Crystal; Symmetry; System; Theory; Remark; Result
AlAu; #11; beta = 92°; r2SCAN + defect scattering theory; "not checked against measurements; this defect holds the excess only below a site fraction of about 3e-05 at 400 °C"; residual resistivity per at.% of Al excess, dilute limit, compensating defect an Au vacancy on the 2e Au site whose nearest neighbour is Al at 2.59 Å 16.4 μΩ·cm
amorphous SiO2 with 4.1 OH per 100 Å² of surface; -; "reaction [C4H9O3P]H* + RuCp2 → [C4H9O3P]Ru(C5H5)* + CpH (RuCp2 = bis(cyclopentadienyl)ruthenium) at a full inhibitor layer of butylphosphonic acid (bound by BuPO3H2 + OH* → PC4H10O3* + H2O; 3.4 per nm²), 1.45 nm² supercell, gas pressure 10 Pa"; transition-state theory on rev-vdW-DF2//r2SCAN+rVV10; "not checked against measurements; one patch of a glass that a learned potential made; the slab has a lower form; with estimated vibrations"; "Arrhenius activation energy at 250 °C, relative to the adsorbed state 2.67 eV; log10 of the forward rate constant from the adsorbed state (s⁻¹) at 250 °C -14.1; log10(k_rev/s⁻¹) at 250 °C 1.6; Arrhenius activation energy of the gaseous product's desorption step, 250 °C 0.96 eV; log10 k_des (k_des in s⁻¹) for the gaseous product at 250 °C 8.4; log10 of the reaction probability per impingement at T = 250 °C -24.5"
one Cu adatom on Si(111):Cl (one Cl on each surface Si); -; -; transition-state theory on HSE06//r2SCAN+rVV10 with r2SCAN+rVV10's prefactor; "the same calculation in r2SCAN+rVV10 missed its lab check on barriers; the program warned about an electronic state; may depend on the cell and k-mesh; only a scale, as the barrier is under 3 kT"; adatom hop rate per path along the easy diffusion direction at 400 °C 1.2e+11 s⁻¹
perovskite SrTiO3 with 1 Al for Ti and 1 Ta for Ti in 4 formula units; -; lowest arrangement found, stress-free, space group P4/m, pseudocubic axes a ≤ b ≤ c; PBEsol; the same calculation in PBEsol on the r2SCAN+rVV10 structure missed its lab check; "electronic dielectric constant along a 5.28; optical dielectric constant along the b axis 5.28; optical dielectric constant along the c axis 5.42"
clean tungsten (110) surface; -; "MoO2Cl2 adsorbed on a full inhibitor layer of dichlorodimethylsilane (bound by SiMe2Cl2 → SiC2H6* + 2 Cl*; 2.0 per nm²), slab cell with a surface area of 1.48 nm²"; optB88-vdW//r2SCAN+rVV10; "not checked against measurements; the inhibitors move aside, over an unknown barrier"; adsorption energy for molecular (undissociated) adsorption, negative if favorable -2.67 eV
clean molybdenum (110) surface; -; "reaction Mo(CO)6 → Mo(CO)5* + CO* at a full inhibitor layer of benzenethiol (bound by PhSH → C6H5* + S* + ½ H2; 2.0 per nm²), 1.54 nm² supercell, gas pressure 10 Pa"; transition-state theory on rev-vdW-DF2//r2SCAN+rVV10; "not checked against measurements; the product can fall back, so it assumes a further step that takes 1 s; with estimated vibrations"; "log10 of the site-normalised net rate (s⁻¹) at 150 °C, parallel reactions not considered -5.3; log10 of the site-normalised net rate (s⁻¹) at 250 °C, parallel reactions not considered -5.1; log10 of the site-normalised net rate (s⁻¹) at 350 °C, parallel reactions not considered -6.1"
amorphous mixed oxide of indium, gallium and zinc in the atomic proportions 3:2:1; -; "O atom (bonded to 3 In; 3.30 Å from the defect) at interstitial H (charge +1; as a hydroxyl; nearest metals Ga at 2.4 Å, Ga at 2.7 Å, In at 2.8 Å, Ga at 3.1 Å and Ga at 3.4 Å)"; r²SCAN; "such values missed their lab check; a learned potential made the glass"; "¹⁷O NMR quadrupolar coupling parameter C_Q 4.20 MHz; ηQ 0.56"
fourth transition state in the aqueous cleavage of the Y-O bond of Y(OH)F(H2O)-OY(OH)2(H2O) (a cluster model of Y2O3) by H3PO4; -; "3 further explicit waters, etchant at 1 mol/L, a path on which the metal first binds the new group; at this point: Y-O breaks"; ωB97M-V/SMD//B3LYP-D4; the vibrations don't confirm a saddle; "Wiberg bond order (WBO) of the yttrium–oxygen bond to the leaving group 0.05; IAO-derived charge of the yttrium center 1.49 e; IAO partial charge of the leaving oxygen atom -0.71 e"
a free-standing (001) film of 3 cation layers cut from tetragonal (P42/nmc) Hf0.5Zr0.5O2; -; indexed on a 3.6 × 3.6 × 5.2 Å cell, Hf and Zr in alternate planes, bare; one-shot HSE06 on r2SCAN+rVV10 orbitals and geometries; "this method missed its lab check; the k-mesh can miss a band edge"; IE from the bulk valence band edge (two-face mean) 8.70 eV
wz-GaN with a cation-site B concentration of 8.33%; -; (0001) film, εxx = εyy = -3%, single SQS cell (Ga44B4N48), single ferroelectric domain; PBEsol; "not checked against measurements; functionals disagree widely"; piezoelectric stress coefficient e33 0.18 C m⁻²
non-crystalline Si3N4 with 4.3 surface NH2 and 4.3 surface NH per square nanometer; -; "reaction WF6 → WF5* + F* at a full inhibitor layer of acetic acid (bound by AcOH + NH2* → C2H3O2* + NH3; 4.3 per nm²), less one molecule per cell,, slab cell with a surface area of 1.16 nm²"; rev-vdW-DF2//r2SCAN+rVV10; "not checked against measurements; its edge-sharing tetrahedra may be unusually reactive; one patch of a glass that a learned potential made; the slab has a lower form"; "transition-state energy relative to the separated reactants 0.12 eV; barrier height measured from the adsorbed state 0.60 eV; shift of the transition-state energy by the inhibitor, inhibited less uninhibited surface, each at its best site 0.44 eV; adsorbed-product state energy with respect to the isolated reactants -0.80 eV"
gaseous ZnCl(Me-amd); -; name: chloro(N,N'-dimethylacetamidinato)zinc; ωB97M-V without VV10//ωB97X-D3(BJ); -; net dipole moment 5.60 D
TiO2 with an amorphous structure; -; reaction Ti-O + H2 → Ti-H + H-O of one molecule with one Ti-O bond, scissile bond of 1.82 Å chosen to give a low-energy product, attacked Ti center 5-fold coordinated by O, departing O 2-fold by Ti with a bond angle of 146°; r2SCAN+rVV10; "this method missed its lab check on reaction energies; a learned potential made the glass; other bonds change too; the search is unsure in glasses with a metal; reducing the cations instead may be far more favourable; the attacked bond doesn't fully break"; energy change on reaction, starting from the free gas and the gas-free glass (negative when favoured) 0.45 eV
TiAl3; #139; D0_22 structure, 0.2 at.% excess Al; PBEsol + dilute-defect thermodynamics; the same calculation in r2SCAN missed its lab check on diffusion in compounds; "effective activation energy for Al-vacancy-mediated diffusion in the basal plane at 300 °C (formation + migration) 3.43 eV; effective activation energy for Ti-vacancy-mediated diffusion in the basal plane at 300 °C (formation + migration) 3.24 eV; apparent basal-plane diffusion activation energy at 300 °C, Al antisite–vacancy complex mechanism, formation plus migration 3.49 eV; apparent basal-plane diffusion activation energy at 300 °C, Ti antisite–vacancy complex mechanism, formation plus migration 6.24 eV; Q_eff for basal-plane diffusion via divacancies at 300 °C, E_f + Em 4.17 eV; Q_eff (E_f + Em) for diffusion via Al interstitials, ⊥ c, 300 °C 3.05 eV"
the reaction cyclo[CH2CH2CHCHCH]* → CpH* + H* on Ni-terminated δ-Ni2Si(100) (axes b < a < c); -; -; r2SCAN+rVV10//rev-vdW-DF2; the same calculation in rev-vdW-DF2 missed its lab check; barrier height from the adsorbed reactant to the transition state 0.06 eV
the aqueous cleavage of the Si-H bond of Si-H on the dimer of a nine-atom cage cut from Si(100) and capped with H (a cluster model of silicon) by HF2⁻; -; 3 further explicit waters, etchant at 1 mol/L, associative path; LC-ωPBE-D3(BJ)/SMD//B3LYP-D4; this method missed its lab check; "effective activation Gibbs energy at 25 °C (maximum rise above the lowest preceding minimum, reactants included) 122.3 kJ/mol; log10 of the pseudo-first-order Eyring rate constant per bond in s⁻¹ at 25 °C and 1 mol/L etchant -8.6"
otherwise H-covered 4H-SiC(000-1); -; reaction NH3(g) → NH2* + H* (dissociative adsorption) at two neighbouring top atoms (bare C and bare C), 0.98 nm² cell; r2SCAN+rVV10; -; "TS distance between the N and C atoms that become bonded 1.52 angstrom; TS distance between the H and C atoms that become bonded 1.72 angstrom; transition-state interatomic distance of the N–H bond broken in the reaction 1.21 angstrom; lower bound on the magnitude of the imaginary frequency at the transition state 749 cm⁻¹"
H-loss step CH3NH2* → CH2NH2* + H* on the ScSi(010) slab (Sc/Si-terminated, bulk cell edges c < a < b); -; -; RPBE//rev-vdW-DF2; "not checked against measurements; the program warned about an electronic state"; ΔrE for separately adsorbed species 0.19 eV
gas-phase dissociation PtMe2 → PtMe + CH3; -; -; ωB97M-V//ωB97X-D3(BJ); "not checked against measurements; includes a large, rough spin-orbit shift"; D_0 2.53 eV
gas-phase dipolar dissociation e⁻ + C2F4 → CF2⁺ + CF2⁻ + e⁻; -; parent molecule: tetrafluoroethylene; CCSD(T)//ωB97X-D3(BJ); not checked against measurements; thermodynamic threshold energy at 0 K 14.09 eV
hydroxylated m-HfO2(-111) (2.3 terminal OH and 2.3 μ-OH per nm²); -; "band of the skeletal bend at Hf bonded to seven O (mixed with the skeletal bend at Mo bonded to Cl and four O; 3 modes per cell) at the reacting site after the step O-H* + MoO2Cl2 → O-MoO2Cl* + HCl, A_cell = 1.3 nm²"; r2SCAN+rVV10; "such values missed their lab check in r2SCAN+rVV10; the product may have lower forms; less sure, as it couples to atoms that were held"; "intensity-weighted mean harmonic frequency 514 cm⁻¹; harmonic vibrational frequency upon H-to-D isotopic substitution 509 cm⁻¹"
the reaction SiI2CH3* → CH3* + SiI2* on Si-terminated C54-TiSi2(111); -; -; harmonic transition-state theory on RPBE//rev-vdW-DF2; -; "log10 k_fwd (s⁻¹) at 200 °C 2.8; log10 k_fwd (s⁻¹) at 300 °C 4.5; log10 k_fwd (s⁻¹) at 400 °C 5.8; log10(k_rev/s⁻¹) at 300 °C, per site at unit coverages 7.2"
AlCl adsorbed on the Al/Sc termination of Al3Sc(111); -; -; optB88-vdW//rev-vdW-DF2; the same calculation in rev-vdW-DF2 missed its lab check on binding energies; "G_ads (harmonic), 10 Pa, 200 °C -0.78 eV; G_ads (harmonic), 10 Pa, 300 °C -0.55 eV; G_ads (harmonic), 10 Pa, 400 °C -0.32 eV"
aluminum (110) surface, bare before adsorption, with 17.8 × 10¹⁴ Cl atoms/cm² adsorbed; -; removal of one surface atom as AlCl2(g), A = 0.90 nm² per surface cell; r2SCAN+rVV10; "not checked against measurements; a rebuilt layer, which a real surface needn't reach; an upper bound"; minimum removal energy over the sites sampled, any ligands coming from the surface 2.47 eV